Calculated properties

Q: What does DFT-r2SCAN give for an In atom (bonded to 5 O; to 4 O without the defect; 3.70 Å from the defect) at an O vacancy (charge 0; the missing O was bonded to 2 In and 1 Zn; nearest metals In at 1.7 Å, In at 1.9 Å, Zn at 2.0 Å, Zn at 2.9 Å and Ga at 3.6 Å) in a-In–Ga–Zn–O with cation ratio In:Ga:Zn = 2:1:2 (remark: not checked against measurements; a learned potential made the glass; with the core hole its sign may differ)?
A: The initial-state In 1s core-level binding energy shift relative to the In average in the defect-free film is -0.44 eV and the initial-state In 1s core-level binding energy shift relative to the same atom in the defect-free structure is -0.12 eV.

Q: What does DFT-r2SCAN give for an In atom (bonded to 5 O; 2.99 Å from the defect) at an O vacancy (charge 0; the missing O was bonded to 1 In and 2 Zn; nearest metals Zn at 1.6 Å, Zn at 1.7 Å, In at 1.8 Å, Zn at 2.8 Å and In at 3.0 Å) in amorphous In-Ga-Zn oxide (In:Ga:Zn = 1:1:4) (remark: not checked against measurements; a learned potential made the glass; with the core hole its sign may differ)?
A: The initial-state In 1s core-level binding energy shift relative to the In average in the defect-free film is -0.21 eV and the initial-state In 1s core-level binding energy shift relative to the same atom in the defect-free structure is -0.41 eV.